DFT results

Within DFT-HSE06, Hf2TiVN (P4/mmm) (remark: without LO-TO splitting) is found to have a highest phonon wavenumber at q = 0 (without LO–TO splitting) of 619 cm⁻¹.